[HSE] ilmenite-type ZnGeO3 (space group R-3), +2.25% shear strain between [0001] and [1-100]: CBM effective mass = 0.27 m0
[MEAM (force field)] NiPt (space group Amm2), +1% uniaxial strain along [001], other dimensions held: ΔE vs. the undeformed cell = 1.407 meV per atom, applied uniaxial stress (σ > 0 for tension) = 3.392 GPa
[DFT-LDA] TlSbF₆ (space group R-3, No. 148) (remark: without LO-TO splitting): highest Γ-point phonon frequency = 597 cm⁻¹
[SevenNet-l3i5 (machine-learned potential)] Mo₂B (space group P-31m, No. 162): softest optical mode frequency at q = 0 (negative if unstable) = 128.0 cm⁻¹